| Crystal | System | Theory | Quadrupole coupling eQVzz/h of ⁶⁹Ga [MHz] | Field-gradient asymmetry η | Net spin on the atom (in its Voronoi cell) [electrons] | Net s spin on the atom (in its PAW sphere) [electrons] | Net p spin on the atom (in its PAW sphere) [electrons] |
|---|---|---|---|---|---|---|---|
| wurtzite GaN | Mn substituting for Ga complexed with Zn substituting for Ga, charge +1, spin 1, about Cs symmetry, nucleus: Ga with 4 N at 1.92 to 2.02 Å, 3.19 Å from the atom with the most spin, mean of 2 alike | HSE06 hybrid DFT | 26.8 | 0.18 | 0.009 | 0.003 | 0.006 |